Computed values

| formula | symmetry | system | functional | remark | mass-weighted displacement ΔQ between charge states -2 and -3 [amu^½ Å] | maximum atomic displacement between charge states -2 and -3 [Å] |
|---|---|---|---|---|---|---|
| monoclinic hafnium(IV) oxide | P2₁/c | defect pair of the H interstitial and an O interstitial, net spin 1 μB at charge -2 and 0 μB at charge -3, in a metastable form at charge -3 | HISS | one charge is never the lowest (negative U); the pair isn't bound at some charges | 9.98 | 1.01 |